DFT results

Formula  Symmetry  Case  Theory  Remark  Result
BH2OC(CF3)(CHC(CF3)(O))* → BHOC(CF3)(CHC(CF3)(O))* + H* on Ir(111)  -  -  r2SCAN+rVV10//rev-vdW-DF2  the same calculation in rev-vdW-DF2 missed its lab check; a bond is so stretched that an adsorbate may be little more than its pieces; a lower, chelated state may have been missed; the path may not begin at the reactant's pose; no saddle was found on the path  activation energy along the proposed path, from the adsorbed reactant 0.00 eV
monoclinic HfO2(001) hydroxylated to 7.6 bridged OH groups/nm²  -  Cl atom (bonded to Hf of the surface; accepting an H bond from O) of reacted HCl (split into Cl (on Hf) and H (on O)), at a coverage of 0.95/nm²  r2SCAN+rVV10  other products may be lower  adsorbate–substrate bond distance d(Cl–Hf) 2.58 Å; H···A hydrogen-bond length (accepted from O) 2.43 Å; height above the topmost non-hydrogen atom of the adsorbate-free surface 1.3 Å
bare monoclinic ZrO2(001)  -  etch step CH3F(g) → CH3 (on 1 O) + F (on 2 Zr) (CH3F breaking its C-F bond), 1.07 nm² cell  transition-state theory on HSE06-D3(BJ)//r2SCAN+rVV10  not checked against measurements; the surface is metastable, as it has a lower form  log10(r/s⁻¹) for barrier crossing per vacant site from the gas at 1 Torr and 250 °C -5.0; log10(r/s⁻¹) for barrier crossing per vacant site from the gas at 1 Torr and 600 °C -2.0; log10 of the forward rate constant (s⁻¹) at 25 °C, starting from the adsorbed reactant -11.4; log10 of the forward rate constant (s⁻¹) at 250 °C, starting from the adsorbed reactant -1.2; log10 of the forward rate constant (s⁻¹) at 600 °C, starting from the adsorbed reactant 4.3
6-layer stack of BN in Ab Ca Ab Bc Ca Ab stacking  -  stacking written from the bottom layer up, anion sites capitalized  HSE06 on r2SCAN+rVV10 geometries  not checked against measurements  VBM weight on layer 6 from the bottom 0.00 %; M-valley conduction band edge Ec relative to the vacuum level on the upper side -0.874 eV; layer-projected weight of the conduction band minimum (CBM) on layer 1 from the bottom 0.00 %; layer-projected weight of the conduction band minimum (CBM) on layer 2 from the bottom 2 %; layer-projected weight of the conduction band minimum (CBM) on layer 3 from the bottom 9 %; layer-projected weight of the conduction band minimum (CBM) on layer 4 from the bottom 24 %
the reaction WO2Cl2* → WOCl2* + O* on Si-terminated tetragonal WSi2(112) precovered with 18.5 W per nm²  -  1.24 nm² cell  harmonic transition-state theory on r2SCAN+rVV10//rev-vdW-DF2  the same calculation in rev-vdW-DF2 missed its lab check on clean surfaces' barriers; the barrier may be too high, as the path starts above the reactants' lowest state; the surface itself rearranges; the layer is metastable; only an estimate, as no saddle converged; may be too fast, as any rise to the separated fragments isn't counted; further bonds break past the saddle  log10 of the reaction probability per incident gas molecule at 300 °C 0.0
selenium-doped In2O3 (Ia-3) with [Se_In] = 1.9×10²¹ cm⁻³ (6.25% of that sublattice)  -  r2SCAN cell dimensions of the dopant-free crystal, periodic neutral dopants on 6-coordinate sites with O ligands, local point group 1, spin-orbit effects excluded  HSE06 on r2SCAN geometries  not checked against measurements; another form is close in energy, and other methods may prefer it  doping-induced shift of the lowest level of the split conduction band edge -2.246 eV; spectral weight (split conduction band edge, lowest level) 16 %; shift with doping of the next-to-lowest level of the split conduction band minimum (CBM) 0.141 eV; fraction of conduction-band-edge spectral weight in the second lowest of the split levels 74 %
diamond cubic Si  Fd-3m, cubic  bismuth–selenium complex (BiSi–SeSi), charge 0, spin 1/2, about C3v symmetry, nucleus: Si with 4 Si at 2.35 to 2.36 Å, 3.85 Å from the atom with the most spin, mean of 3 alike  DD-PBE0 on HSE06 geometries  probably depends on the cell's size  spin density integrated over the atom's Voronoi cell 0.010 electrons
amorphous Ga-Zn mixed oxide with a molar Ga-to-Zn ratio of 5:1  -  O atom (bonded to 2 Ga and 1 Zn; 3.39 Å from the defect) at an O vacancy (charge 0; the missing O was bonded to 1 Ga and 2 Zn; nearest metals Ga at 1.5 Å, Zn at 1.6 Å, Zn at 2.5 Å, Ga at 3.2 Å and Ga at 3.5 Å)  DFT (r2SCAN)  such values missed their lab check; a learned potential made the glass  ¹⁷O QCC (C_Q) 5.78 MHz; electric field gradient asymmetry parameter 0.59
near-interface H interstitial in the o-Hf0.5Zr0.5O2(100)/a-Al2O3 stack  -  3.6 Å inside a-Al2O3 from interface 1, coordinated by 1 O (q = +1) or 2 Al (q = -1)  hybrid DFT (HSE06)  one site in one model  net spin magnetic moment in charge state -1 0.00 μ_B; distance from the H atom to its nearest bonded neighbor, Al, in the -1 charge state 1.580 Å; IAO atomic charge of H for the defect in charge state -1 -0.29 e
amorphous In-Zn oxide (In:Zn = 5:1)  -  O atom (bonded to 3 In and 1 Zn; 3.10 Å from the defect) at an O vacancy (charge 0; the missing O was bonded to 3 In; nearest metals In at 1.6 Å, In at 1.7 Å, In at 2.0 Å and In at 3.8 Å)  DFT (r2SCAN)  such values missed their lab check; a learned potential made the glass  ¹⁷O QCC (C_Q) -2.15 MHz; electric field gradient asymmetry parameter 0.67
a shorted capacitor of wurtzite Al0.67Sc0.33N (0001) between Mo(110) electrodes  -  8 cation planes thick, ordered alloy with zigzag chains of the rarer cation, bcc Mo strained to fit the film, abrupt single-domain model, with 1/3 N added for each outermost cation at its top interface, polarized away from the top interface  TASK on r2SCAN+rVV10 geometries  not checked against measurements; an electrode reconstructed  internal electric field along the film normal (positive along the polarization) 1.4 MV/cm
antipolar orthorhombic Pbca ZrO2 with 3.12% uncompensated O vacancies on the O sites  -  epitaxially constrained to the polar phase's +2% biaxially strained (111) plane, in its own most stable orientation, Zr32O62 cell  r2SCAN+rVV10  not checked against measurements  min(apc, bpc, cpc) 5.088 Å; intermediate edge length of the pseudocubic cell 5.104 Å; largest of the three pseudocubic cell lengths 5.307 Å